DFT results

When a defect pair of aluminum on a lattice site and nitrogen on a lattice site in Ge-I (Cs-symmetric defect with net charge -2, using measured cell parameters) is calculated with RPBE (remark: the cell may be too small), the bond length r(N–Al) at the defect centre (64-site cell, one-point Brillouin-zone sampling) is 1.904 Å.